Simulation summary

Task: estimate the G0W0@ωB97X-D3(BJ)//ωB97X-D3(BJ) result for gaseous ZnMe2(OMe2) (name: (dimethyl ether)dimethylzinc) (remark: not checked against measurements).
Answer: EB of occupied level 8 (numbered from the HOMO, degenerate levels grouped) 14.7 eV, EB of occupied level 9 (numbered from the HOMO, degenerate levels grouped) 15.7 eV, EB of occupied level 10 (numbered from the HOMO, degenerate levels grouped) 16.9 eV, EB of occupied level 11 (numbered from the HOMO, degenerate levels grouped) 16.9 eV, EB of occupied level 12 (numbered from the HOMO, degenerate levels grouped) 17.1 eV and EB of occupied level 13 (numbered from the HOMO, degenerate levels grouped) 21.0 eV

Q: What does HSE06 give for a Sn dopant on a Ga site complexed with the As vacancy (SnGa–VAs) in zincblende gallium arsenide (charge +1, spin 1/2, about Cs symmetry, nucleus: As with 3 Ga at 2.44 to 2.46 Å and 1 Sn at 2.73 Å, 5.99 Å from the atom with the most spin) (remark: this charge is never the stable one; the isotropic part lacks core polarization; in a test radical the isotropic part was over 25% off the all-electron value)?
A: The isotropic hyperfine coupling to arsenic-75 is 258 MHz and the axial component T of the As-75 hyperfine tensor (A∥ = a_iso + 2T) is 24.7 MHz.

Task: estimate the r2SCAN result for the recoil ejection of Zr from the surface of initially bare monoclinic ZrO2(-111), then modified (O replaced by 2 Cl: 3.0 per nm²) (kick along the outward normal to the Zr atom, which has 4 Zr-O and 2 Zr-Cl bonds to the surface and lies 2.35 Å below the highest atom, 1.33 nm² cell at 0 K).
Answer: average Zr-O bond length to the surface before the kick 2.05 Å, average Zr-Cl bond length to the surface before the kick 2.67 Å, q_Bader of the kicked Zr (before the kick) 2.56 e, pre-recoil average Bader net charge of the chlorine atoms bonded to it -0.69 e and pre-recoil average Bader net charge of the oxygen atoms bonded to it -1.31 e

Task: estimate the TASK on r²SCAN geometries result for ZnSe (F-43m) with Cu on 3.12% of the Zn sites (6.9×10²⁰ cm⁻³) (periodic array of neutral dopants, at the undoped r2SCAN lattice, no spin-orbit coupling) (remark: not checked against measurements; its carriers are neither clearly free nor bound; the valence band edge is ill-defined).
Answer: computed average minority-spin in-gap impurity band energy relative to the VBM 0.17 eV, computed onset of the impurity band in the gap (minority spin, VBM set to zero) 0.09 eV, computed upper edge of the minority-spin impurity band in the gap, measured from the valence band maximum 0.28 eV, band filling of the minority-spin impurity states in the gap 53 %, fraction of the minority-spin in-gap impurity band localized on Cu 43 % and combined contribution of the sites adjacent to the Cu dopant to the spin-minority defect band in the gap 25 %

Q: What does optB88-vdW on rev-vdW-DF2 geometries give for an ordered monolayer of the phosphonic acid C12H27O3P (R-PO(OH)2 → RPO3H* + ½ H2, R = dodecyl) on unmodified platinum (111) (4.28 molecules/nm², 2 per cell) (remark: this kind of calculation missed its lab check; such changes were mostly too negative; noisy by about 0.05 eV)?
A: The ΔWF upon coating is -2.14 eV.

Task: estimate the r2SCAN result for a Si dopant on an In site (SiIn) in w-indium nitride (charge state +1).
Answer: off-center displacement of Si 0.02 Å

Task: estimate the r2SCAN result for an In atom (bonded to 6 O; 3.59 Å from the defect) at interstitial H (charge -1; as H on metal; nearest metals Zn at 1.7 Å, Zn at 1.8 Å, Zn at 1.9 Å, Zn at 2.4 Å and Ga at 3.1 Å) in amorphous In-Ga-Zn oxide (In:Ga:Zn = 1:3:6) (remark: such values missed their lab check, which had only other elements; a learned potential made the glass; usually not the lowest form at this charge; includes a lasting rearrangement of the glass).
Answer: ¹¹⁵In quadrupolar coupling constant C_Q -201 MHz and electric-field-gradient (EFG) asymmetry η 0.75

Task: estimate the r2SCAN result for an In atom (with a share of the trapped electrons; neighbours O at 2.08, 2.16 and 2.55 Å; nearest metal Zn at 2.50 Å; 3.32 Å from the defect) at an O vacancy holding one H (charge -1; as H on metal; the missing O was bonded to 3 In and 1 Zn; nearest metals Zn at 1.7 Å, In at 1.9 Å, In at 2.7 Å, Zn at 3.1 Å and In at 3.2 Å) in a-In–Ga–Zn–O with cation ratio In:Ga:Zn = 5:1:6 (remark: not checked against measurements; a learned potential made the glass; metals trap two of the electrons, and in HSE06 such forms are almost never as stable as charge +1; without the cell's charged background, about 0.2 eV higher per unit of positive charge; with the core hole its sign may differ).
Answer: ΔEB(In 1s, initial state) with respect to the pristine-film In average 0.53 eV and In 1s binding energy shift in the initial-state approximation, relative to the same atom without the defect 0.58 eV

Q: What does transition-state theory with Eckart tunneling on PW6B95-D3(BJ)//ωB97X-D3(BJ) give for the gas-phase ligand exchange ReF6 + BH3 → ReHF5 + BH2F (remark: not checked against measurements; strong spin-orbit coupling is left out)?
A: The log10 of the high-pressure-limit rate constant (cm³ molecule⁻¹ s⁻¹) at 100 °C is -16.4, the log10 of the high-pressure-limit rate constant (cm³ molecule⁻¹ s⁻¹) at 200 °C is -15.6, the log10 of the high-pressure-limit rate constant (cm³ molecule⁻¹ s⁻¹) at 300 °C is -15.0 and the log10 of the high-pressure-limit rate constant (cm³ molecule⁻¹ s⁻¹) at 400 °C is -14.6.

Task: estimate the optB88-vdW//rev-vdW-DF2 result for the reaction CHCCHO* + O* → CHCCO* + OH* on Rh(100) (remark: not checked against measurements).
Answer: surface reaction energy ΔE, each adsorbate in its own cell -0.07 eV

Q: What does r2SCAN give for a C vacancy with added 2 H near the interface of SiO2 on the polar faces of 4H-SiC (in the 4H-SiC, 3.8 Å away from interface 1 with SiO₂, Si face (0001)) (remark: one site in one model; this method missed its lab check)?
A: The silicon-hydrogen bond length, charge state 0 is 1.469 Å, the harmonic Si-H stretch frequency at charge 0 is 2178 1/cm, the Si-H stretching-mode wavenumber including anharmonicity, charge state 0 is 2104 1/cm, the harmonic ω(Si-D) at charge state 0 is 1567 1/cm and the anharmonic Si-deuterium stretching vibrational frequency in the 0 charge state is 1527 1/cm.

Q: What does HSE06 give for a C dopant on an O site complexed with Li in an interstitial position (C_O–Liᵢ) in low quartz (silica) (charge 0, spin 1/2, about C1 symmetry, nucleus: Si with 3 O at 1.61 to 1.63 Å and 1 C at 1.83 Å, 1.83 Å from the atom with the most spin) (remark: the isotropic part lacks core polarization)?
A: The weakest principal silicon-29 hyperfine coupling is 40.4 MHz, the median-magnitude eigenvalue of A(²⁹Si) is 44.3 MHz and the silicon-29 hyperfine interaction along the principal axis of strongest coupling is 45.6 MHz.

Task: estimate the ωB97M-V/C-PCM//B3LYP-D4 result for OH⁻-induced rupture of the Ge–Ge bond in the model germanium cluster Ge(OH)₃-GeH₃ in water with N(CH₃)₄⁺ present (reactants plus 3 explicit H2O, preformed etchant complex conc. 1 M, associative mechanism) (remark: this method missed its lab check).
Answer: reactant-complex free energy at 25 °C, referenced to the free reactants -8.6 kJ mol⁻¹, relative Gibbs energy of TS1 (Ge-O formation, 25 °C, separated reactants taken as zero) 16.2 kJ mol⁻¹, G_rel of the 1st intermediate (adduct, T = 25 °C, referenced to separated reactants) -8.0 kJ mol⁻¹, Gibbs free energy of TS2 (Ge–Ge bond cleavage) relative to the separated reactants at 25 °C 31.0 kJ mol⁻¹, second-intermediate free energy referenced to the free reactants (bond broken, entering group bonded to the centre, 25 °C) 29.0 kJ mol⁻¹ and Gibbs free energy of TS3 (H transfer) relative to the separated reactants at 25 °C 49.9 kJ mol⁻¹

Q: What does PBEsol with a finer k-mesh on r²SCAN+rVV10 geometries give for a monoclinic P21/c ZrO₂ (001) film sandwiched between short-circuited Rh(110) electrodes (8 cation planes, clamped to the polar-phase lattice, diad axis a along the polar phase's long axis, fcc rhodium electrodes lattice-matched to the film, ideally abrupt, monodomain) (remark: the same calculation in HSE06 missed its lab check)?
A: The conduction band offset from the electrode Fermi level, mean of both interfaces is 1.15 eV and the mean Schottky barrier for holes at the two interfaces is 2.50 eV.

Q: What does G0W0@ωB97X-D3(BJ)//ωB97X-D3(BJ) give for gaseous 2-C4F8 (name: (E)-octafluoro-2-butene)?
A: The EB of occupied level 1 (numbered from the HOMO, degenerate levels grouped) is 11.6 eV, the EB of occupied level 2 (numbered from the HOMO, degenerate levels grouped) is 14.2 eV, the EB of occupied level 3 (numbered from the HOMO, degenerate levels grouped) is 15.7 eV, the EB of occupied level 4 (numbered from the HOMO, degenerate levels grouped) is 16.1 eV, the EB of occupied level 5 (numbered from the HOMO, degenerate levels grouped) is 16.5 eV and the EB of occupied level 6 (numbered from the HOMO, degenerate levels grouped) is 17.3 eV.

Q: What does CCSD(T)//ωB97X-D3(BJ) give for the gas-phase dissociation PMe2(NHtBu) → PMe2 + NHtBu (remark: not checked against measurements)?
A: The dissociation energy at 0 K is 3.26 eV.

Task: estimate the harmonic transition-state theory on optB88-vdW//rev-vdW-DF2 result for breakdown of Zn(C₂H₅)₂* into Zn(C₂H₅)* and C₂H₅* on an Ru(0001) surface carrying a preadsorbed O layer of 9.8 atoms per nm² (A = 1.02 nm²) (remark: the same calculation in rev-vdW-DF2 missed its lab check on clean surfaces' barriers; it may split as it lands; may be too fast, as any rise to the separated fragments isn't counted).
Answer: log10 of the forward rate constant in s⁻¹ at 200 °C 12.4, log10 of the forward rate constant in s⁻¹ at 300 °C 12.5 and log10 of the forward rate constant in s⁻¹ at 400 °C 12.5

Task: estimate the r²SCAN+rVV10 on r²SCAN geometries result for one excess Ag atom in organosilicate low-k dielectric (SiCOH) with 1/4 of bridges as CH₂ (averaged over the lowest-energy site in each cell) (remark: not checked against measurements; the glass is a bond-switching model).
Answer: (+1/0) thermodynamic transition level above the valence band edge 3.18 eV and (0/-1) thermodynamic transition level above the valence band edge 3.33 eV

Q: What does r2SCAN give for an O atom (neighbours Ga at 1.88 Å (which has 5 O), Zn at 1.91 Å (4 O), Ga at 2.01 Å (5 O)) in gallium zinc oxide (amorphous, 5 Ga per 1 Zn) (defect-free, melt-quenched sample 3) (remark: not checked against measurements; a learned potential made the glass)?
A: The ΔEB(O 1s, initial state) with respect to the pristine-film O average is -0.64 eV.

Task: estimate the DD-RSH-CAM result for a Ga dopant on a Si site (GaSi) in zircon-type ZrSiO₄ (remark: this method missed its lab check).
Answer: (0/-1) thermodynamic transition level above the valence band edge 1.93 eV and (0/-1) thermodynamic transition level below the conduction band edge 6.07 eV

Q: What does r²SCAN ΔSCF on r²SCAN+rVV10 geometries give for a C atom (bonded to O and 2 C) of intact adsorbed hexafluoroacetylacetone (enol) on hydroxylated wurtzite ZnO(0001) surface with 5.6 OH per nm² in bridge sites (at a coverage of 0.92/nm²) (remark: not checked against measurements; the slab has an unscreened polarization field; a bond of the surface opens)?
A: The C 1s binding energy shift relative to C bonded to O and 2 C in gas-phase Hhfac (heavy-atom neighbors at 1.23, 1.43 and 1.54 Å) is -4.71 eV, the initial-state part of the C 1s shift (relative to C bonded to O and 2 C in gaseous Hhfac, 1.23, 1.43 and 1.54 Å from its heavy neighbours) is -3.24 eV and the final-state (screening) part of the C 1s shift (relative to C bonded to O and 2 C in gaseous Hhfac, 1.23, 1.43 and 1.54 Å from its heavy neighbours) is -1.47 eV.

Task: estimate the PBEsol ΔSCF on r²SCAN+rVV10 geometries result for a surface Hf atom (bonded to 6 O, and to N of the adsorbate; 1.5 Å below the adsorbate-free surface's top heavy atom) beside intact adsorbed HNEt2 on hydroxylated monoclinic HfO₂ (-111) facet with 2.3 terminal OH and 2.3 μ-OH groups per nm² (at a coverage of 0.76/nm²) (remark: its lab check passed, but had no case like this; its calibration, in a metal, may not carry over; less sure for a transition metal in a compound).
Answer: Hf 4f7/2 binding energy (referenced to the vacuum level of the adsorbate-free surface, calibrated to one measured line) 21.12 eV

Task: estimate the TASK on r²SCAN geometries result for BAs (F-43m) with Be on 3.12% of the B sites (1.1×10²¹ cm⁻³) (periodic array of neutral dopants, at the undoped r2SCAN lattice, no spin-orbit coupling) (remark: not checked against measurements).
Answer: shift of the lowest split CBM level upon doping 0.078 eV, unfolded spectral weight of the lowest component of the split conduction band minimum 87 %, dopant-induced shift of the second-lowest CBM sublevel 0.130 eV and Bloch spectral weight of the next-to-lowest level of the split CB edge 11 %

Q: What does RPBE//r²SCAN+rVV10 give for the reaction Si-H* + Al(OiPr)3 → Si-Al(OiPr)2* + iPrOH (ligand exchange on a hydrogen-ended surface) on H-terminated Si(100)-(2×1) with one H per dimer atom (simulation cell of area 1.18 nm²) (remark: not checked against measurements)?
A: The overall barrier for reaction and desorption, taken as the largest uphill energy difference from any earlier to any later state is 1.45 eV.